When interstitially dissolved B in the subsurface region of CoSi(100) terminated by Co and Si (B coverage of 1.3 atoms/nm², most favorable site at most 2.15 Å beneath the surface) is calculated with RPBE on rescaled rev-vdW-DF2 geometries (remark: the same calculation in rev-vdW-DF2 missed its lab check on pure metals; a host atom moved far off its site; metastable, as a structure with a displaced host atom lies lower; reference state: run without spin, though it may be magnetic), the energy relative to B on the surface is 0.32 eV.
We ran r2SCAN+rVV10 on the polar Pca2₁ phase of HfO2 with 6.25 cat.% Ti (single-domain (111) epitaxial film at -2% in-plane biaxial strain, single Hf30Ti2O64 SQS, 1 ∥ long axis, 3 ∥ polarization defined relative to the fluorite phase) (remark: not checked against measurements) and found that its piezoelectric constant d33,f of a clamped film (along its normal) is -2.01 pm/V.
When HfCl4 adsorbed on a full inhibitor layer of aniline (bound by aniline + OH* → C6H6N* + H2O; 4.2 per nm²), less one molecule per cell, on OH-terminated amorphous HfO2 (6.7 OH nm⁻²) (slab cell with a surface area of 1.19 nm²) is calculated with r2SCAN+rVV10 (remark: it binds more strongly between the inhibitors; one patch of a glass that a learned potential made), the shortest distance from the molecule's Hf to an inhibitor's C is 2.63 Å, the shortest distance from the molecule's Hf to an inhibitor's N is 2.28 Å, the height of the precursor's Hf above the undisturbed layer's top heavy atom is -1.3 Å and the net Bader charge of the adsorbed molecule is -0.17 e.
We ran HSE06 on substitutional mercury on the gallium site in InGaZnO4 [#10] (cation-ordered cell, M = 1 μB at charge 0, M = 0 μB at charge -1) and found that its mass-weighted displacement ΔQ between the charge states (0/-1) is 2.23 amu^½ Å and its largest displacement of an atom between the charge states (0/-1) is 0.18 Å.
We ran transition-state theory on r2SCAN+rVV10 on the reaction Si-O + H2O → Si-OH + H-O of one molecule with one Si-O bond in low-k organosilicate glass (SiCOH) with a 1:3 CH3:Si ratio (Si30C10O55H30 supercell) (one bond selected for low ETS, r = 1.62 Å, CN(attacked Si) = 4 O, CN(leaving O) = 2 Si, θ(Si–O–Si) = 122°) (remark: not checked against measurements; the glass is a bond-switching model; no tunnelling or back reaction) and found that its log10 of the prefactor in s⁻¹ (including the zero-point term, 25 °C) is 12.5, its log10 of the rate constant in s⁻¹ (once the molecule is beside the bond, 400 °C) is 4.5, its log10 of the rate per bond in s⁻¹ (in equilibrium with the gas at 1 bar, 400 °C) is 1.3, its log10 of the prefactor in s⁻¹ (including the zero-point term, 400 °C) is 11.5, its log10 of the rate constant in s⁻¹ (once the molecule is beside the bond, 900 °C) is 7.2 and its log10 of the rate per bond in s⁻¹ (in equilibrium with the gas at 1 bar, 900 °C) is 3.1.
When solid Zn(hfac)2 (type: molecular crystal, space group: C2/c, Z (primitive): 4, model: ordered (actual crystal disordered)) is calculated with rev-vdW-DF2, the density is 2.182 g/cm³, the lattice constant along the unique axis is 7.447 Å and the lowest optical phonon wavenumber at Γ is 11 cm-1.
We ran r2SCAN on an O atom (bonded to 3 Ga; 3.80 Å from the defect) at an O vacancy holding one H (charge -1; as H on metal; the missing O was bonded to 3 Ga; nearest metals Ga at 2.1 Å, Ga at 2.2 Å, Ga at 2.3 Å, Ga at 3.1 Å and Ga at 3.7 Å) in non-crystalline In-Ga oxide of metal composition In:Ga = 1:5 (remark: such values missed their lab check; a learned potential made the glass; metals trap two of the electrons, and in HSE06 such forms are almost never as stable as charge +1; includes a lasting rearrangement of the glass) and found that its quadrupole coupling C_Q of ¹⁷O is 5.41 MHz and its field-gradient asymmetry η is 0.65.
When a surface O atom (bonded to Si, and to Si of the adsorbate; accepting an H bond from O; 1.1 Å below the adsorbate-free surface's top heavy atom) beside reacted SiCl2 (inserted into a surface Si-O bond) on amorphous SiO2 with a surface OH density of 4.1 nm⁻² (surface coverage 0.69 nm⁻²) is calculated with r2SCAN ΔSCF on r2SCAN+rVV10 geometries (remark: its lab check passed, but had no case like this; one small patch, and a learned potential made the glass; the surface is metastable, as it has a lower form; other products may be lower), the core-level O 1s binding energy (from the vacuum level of the adsorbate-free surface, calibrated to one measured line) is 538.34 eV, the core-level O 1s binding-energy shift (relative to the substrate's own line) is 0.14 eV, the initial-state part of the O 1s shift (relative to the substrate's own line) is 0.35 eV and the final-state (screening) part of the O 1s shift (relative to the substrate's own line) is -0.21 eV.
We ran r2SCAN+rVV10 on Sr-doped m-ZrO2 (P21/c), 9.38 cat% Sr, with 4.69% compensating O vacancies (σ = 0, single SQS configuration, Zr29Sr3O61) (remark: not checked against measurements) and found that its Hill bulk modulus is 188 GPa and its Hill shear modulus is 76 GPa.
We ran transition-state theory on r2SCAN+rVV10 (no better than guessing on published processes) on the initial uptake of HfCl4 after the inhibitor pyridine (100 Pa; a full layer wherever it stays) on clean Cu(111) vs. AlN(0001) with 75% of the top-layer Al atoms capped by NH2 and the other 25% by NH3 (10 Pa precursor partial pressure) (remark: this method missed its lab check on sticking probabilities; first steps on ideal surfaces, not a film's selectivity; the limits are for a further step that takes 1 s or no time; this approach missed its lab check on selectivity; uptake on Cu(111) is rough) and found that its lower limit of log10 of the uptake rate on Cu(111) over that on AlN (150 °C) is -20.7, its lower limit of log10 of the uptake rate on Cu(111) over that on AlN (250 °C) is -19.8, its lower limit of log10 of the uptake rate on Cu(111) over that on AlN (350 °C) is -7.0, its upper limit of log10 of the uptake rate on Cu(111) over that on AlN (150 °C) is -10.7, its upper limit of log10 of the uptake rate on Cu(111) over that on AlN (250 °C) is -9.4 and its upper limit of log10 of the uptake rate on Cu(111) over that on AlN (350 °C) is 0.2.
We ran r2SCAN + Boltzmann transport with a constant mean free path on Ca5Pd6Ge6 [#229] (r2SCAN-relaxed structure) (remark: this method missed its lab check; the mean Hall coefficient's sign depends on the scattering that is assumed) and found that its ordinary weak-field Hall coefficient at 295 K (negative if electron-like) is 3.77 ×10⁻¹⁰ m³/C.
We ran LDA on the perovskite compound SrZrO3 ((110)-oriented film under -2% biaxial strain, Pnma phase) (remark: not checked against measurements) and found that its strain energy relative to the stress-free cell is 38.7 meV per formula unit and its mean in-plane stress (positive if tensile) is -5.6 GPa.
When one Ar atom in amorphous phase of Si2N2O (at one cell's limiting aperture, a ring window of 6 Si, 5 N and 1 O atoms, centered 1.56 Å from the closest atom of the undeformed glass, nearest contact Ar–O 2.23 Å) is calculated with r2SCAN+rVV10 (remark: not checked against measurements; a learned potential made the glass; counted from a lower form of the glass), the barrier to diffusion (highest point of the easiest path through the glass, relative to the lowest site) is 5.87 eV.
We ran r2SCAN+rVV10 on the band of the rock of GeH3 bonded to Si (mixed with the motion of the slab's own bonds; 2 modes per cell) at the reacting site before the step GeH3* → GeH* + H2(g) (at two bonded surface atoms (Si-GeH3 and Si-H)) on Si(110) surface with all other sites capped by H (A_cell = 1.3 nm²) and found that its share of the named motion in the band is 79 %.
When CHF3 adsorbed on bare anatase TiO2(101) (coverage 0.86 per nm², intact) is calculated with RPBE-D3//r2SCAN+rVV10 (remark: not checked against measurements), the adsorption energy (negative if bound) is -0.31 eV.
We ran r2SCAN on HSE06 geometries on a carbon interstitial in 3C-SiC (3C polytype, charge 0, spin 1, about D2d symmetry, nucleus: Si with 4 C at 1.78 to 1.89 Å, 1.78 Å from the atom with the most spin, mean of 4 alike) and found that its net spin on the atom (in its Voronoi cell) is 0.050 electrons.
We ran transition-state theory on r2SCAN+rVV10 on a single W adatom on W(110) with a 3:1 W:Ga mixed surface layer (remark: not checked against measurements; the added element's arrangement is assumed; the prefactor is assumed, and may be tenfold off) and found that its rate per path of exchange with a surface atom (25 °C) is 1.3e-18 s⁻¹, its rate per path of exchange with a surface atom (100 °C) is 1.4e-12 s⁻¹, its rate per path of exchange with a surface atom (250 °C) is 1.1e-05 s⁻¹ and its rate per path of exchange with a surface atom (400 °C) is 0.075 s⁻¹.
We ran r2SCAN-D4/SMD//B3LYP-D4 on Si–O bond scission in Si(OH)2F-OSi(OH)3, a molecular model of SiO2, via acidic hydrolysis with H3O⁺ in water (3 additional explicit H₂O, etchant at 1 mol L⁻¹, associative reaction path) (remark: this method missed its lab check; probably too high, as the hydronium must stay beside the bond) and found that its Gibbs energy barrier at 25 °C (largest rise from the reactants or any minimum reached first) is 70.3 kJ/mol and its log10 of the Eyring rate per bond in s⁻¹ (25 °C, 1 mol/L of etchant) is 0.5.
We ran RPBE-D3//r2SCAN+rVV10 on imidazole adsorbed on hydroxylated α-Al2O3(0001), with 15.3 bridging OH per nm² (coverage 0.73 per nm², intact) (remark: not checked against measurements) and found that its adsorption energy (negative if bound) is -0.68 eV.
We ran LAK on MgZr2 [R-3m] (r2SCAN structure) and found that its mean Fermi velocity is 5.23 ×10⁵ m/s.
When the initial uptake of HfCl4 after the inhibitor 3-hexyne (100 Pa; a layer with a one-molecule gap in each cell wherever it stays) on clean platinum (111) versus OH-terminated amorphous SiO2 (4.1 OH/nm²) (10 Pa precursor partial pressure) is calculated with transition-state theory on r2SCAN+rVV10 (no better than guessing on published processes) (remark: this method missed its lab check on sticking probabilities; first steps on ideal surfaces, not a film's selectivity; one patch of a glass that a learned potential made; the limits are for a further step that takes 1 s or no time; the slab has a lower form; this approach missed its lab check on selectivity; uptake on Pt(111) may be too low), the lower limit of log10 of the uptake rate on Pt(111) over that on SiO2 (250 °C) is -6.2, the lower limit of log10 of the uptake rate on Pt(111) over that on SiO2 (350 °C) is -7.8, the upper limit of log10 of the uptake rate on Pt(111) over that on SiO2 (250 °C) is 0.0 and the upper limit of log10 of the uptake rate on Pt(111) over that on SiO2 (350 °C) is 0.0.
We ran harmonic transition-state theory on RPBE//rev-vdW-DF2 on the dissociation of adsorbed AlHCl2 into adsorbed AlHCl and Cl on the Al/Sc-terminated Al3Sc(111) surface and found that its log10 of the forward rate constant in s⁻¹ (200 °C) is 11.3, its log10 of the forward rate constant in s⁻¹ (300 °C) is 11.5, its log10 of the forward rate constant in s⁻¹ (400 °C) is 11.6, its log10 of the backward rate constant in s⁻¹ (300 °C, per site at unit coverages) is 9.4 and its log10 of the reaction probability per collision from the gas (300 °C) is 0.0.
We ran r2SCAN+rVV10 on a Si dangling bond (backed by two C and one N) near the interface of nitrided SiO2 on 4H-SiC(11-20) (0.6 Å into the 4H-SiC from interface 2, total charge 0, reaction: Si• + NH3 → Si-NH2 + H) (remark: one path at one site in one model; the bonds that change differ from those named; not checked against measurements) and found that its energy of the initial state relative to the neutral dangling bond alone and NH3 in the gas is -0.87 eV, its energy of the transition state relative to the neutral dangling bond alone and NH3 in the gas is 0.83 eV and its energy of the final state relative to the neutral dangling bond alone and NH3 in the gas is 0.26 eV.
When *SiCl2N(CH3)2 → *N(CH3)2 + *SiCl2 on the Si-terminated (112) facet of tetragonal-phase MoSi2 is calculated with harmonic transition-state theory on r2SCAN+rVV10//rev-vdW-DF2 (remark: the same calculation in rev-vdW-DF2 missed its lab check on barriers), the log10 of the forward rate constant in s⁻¹ (200 °C) is 8.2, the log10 of the forward rate constant in s⁻¹ (300 °C) is 9.1, the log10 of the forward rate constant in s⁻¹ (400 °C) is 9.7 and the log10 of the backward rate constant in s⁻¹ (300 °C, per site at unit coverages) is 9.2.